Simulation summary

* Fe₆Ni₂Pt (C2/m): DFT (r2SCAN) shear elastic modulus 54.9 GPa, E 150 GPa, Poisson's ratio σ 0.37, theoretical density 9.88 g/cm^3, bulk modulus 190 GPa, universal anisotropy index (5G_V/GR + KV/KR − 6) 7.8
* Pd12Cu3Sn (P4/mmm): DFT (r2SCAN) unscreened Drude plasma frequency ħω_p 4.68 eV, unscreened plasma energy (minimum over polarisation directions) 4.30 eV, plasmonic figure of merit −ε′/ε″ at 633 nm 0.66, solar absorptance at zero transmittance 29 %, visible light transmittance of a 10 nm film 25 %, width of the hyperbolic frequency range 0.00 eV
* BaAu₄Ge₃ (P4/mmm): DFT (r2SCAN) reflectance (λ = 450 nm) 55 %, reflectance (λ = 550 nm) 52 %, reflectance (λ = 633 nm) 55 %, reflectance (λ = 650 nm) 55 %
* BrF₃ (Cmc2₁): r2SCAN+rVV10 shifted to the HSE06 gap lowest photon energy with direct absorption coefficient α_dir ≥ 1 μm⁻¹ 4.69 eV, computed absorption threshold measured from the band-gap energy 0.62 eV, lowest photon energy with direct absorption coefficient α_dir ≥ 10 μm⁻¹ 6.21 eV, direct optical absorption coefficient α at λ = 589 nm 0.00 per μm, ideal solar conversion efficiency of a 0.5 micron thick PV cell without phonon-assisted absorption 0.0 %
* Y₈As₃TeSe₄ (R3̄m): r2SCAN+rVV10 reflectance dip wavelength 610 nm, minimum reflectance of the dip 9 %
* HfTi₂V (P4/mmm): DFT (r2SCAN) plasma frequency 3.59 eV, root-mean-square Fermi velocity 2.97 ×10⁵ m/s, ρ0λ product 12.1 ×10⁻¹⁶ Ω m², plasma frequency along the direction where it is lowest 3.26 eV, ħω_p (max) 3.74 eV, resistivity × MFP along the best axis 10.9 ×10⁻¹⁶ Ω m²
* MgTi2NiPt2Zn2 (P-4m2): DFT (r2SCAN) shortest Ti–Ni distance 2.60 Å, shortest Ti–Pt distance 2.60 Å, shortest Ni–Zn distance 2.64 Å, shortest Pt–Zn distance 2.64 Å, shortest Mg–Zn distance 2.69 Å
* KSr₂InBr₆ (R3): r2SCAN+rVV10 computed VBM–CBM gap 3.72 eV
* Zr₃Ni₅ (Cmcm): DFT (r2SCAN) average Zr Bader charge 1.54 e, average Ni Bader charge -0.93 e
* Ba₂SrCaSb₂O (Immm): r2SCAN+rVV10 average Ba Bader charge 1.31 e, average Sr Bader charge 1.39 e, average Ca Bader charge 1.43 e, average Sb Bader charge -1.96 e, average O Bader charge -1.53 e
* AgSn₂SbTe₄ (P2/m): r2SCAN+rVV10 σ_abs/V for a small spherical nanoparticle in water at λ = 400–700 nm 11 μm²/μm³, σ_abs/V for a small spherical nanoparticle in water at λ = 700–1350 nm 2.9 μm²/μm³
* ZnTaNbO₆ (P2₁2₁2): DFT (r2SCAN) DOS effective mass md* of the conduction band 18 mₑ, CB effective density of states at room temperature 1.9e+21 cm⁻³, energy separation to the next conduction band 0.00 eV, hole effective mass 3.0 mₑ, hole density-of-states effective mass 8.0 mₑ, effective density of states in the valence band at room temperature 5.7e+20 cm⁻³
* KGdGeS₄ (P2₁): r2SCAN+rVV10 DOS effective mass md* of the conduction band 3.3 mₑ, CB effective density of states at room temperature 1.5e+20 cm⁻³, spacing of the two lowest conduction bands in the spin channel of the CBM 0.07 eV, hole effective mass 0.87 mₑ, hole density-of-states effective mass 2.1 mₑ, effective density of states in the valence band at room temperature 7.4e+19 cm⁻³
* CaCuAsO₄ (Imma): r2SCAN shifted to the HSE06 gap refractive index extrapolated to infinite wavelength 1.93, ε_inf 3.71, RI at 589 nm 1.98, static electronic birefringence 0.102, Δn at 589 nm 0.147, Abbe number Vd 22
* Ag₂ZnGa₆ (C2/m): DFT (r2SCAN) (remark: elastically unstable) elastic stiffness C46 16.5 GPa
* Sr₂SeBr₂ (R3̄m): hybrid DFT (HSE06) computed Eg^dir 4.71 eV, computed band gap including spin-orbit coupling 4.25 eV, computed smallest direct gap including spin–orbit coupling (SOC) 4.57 eV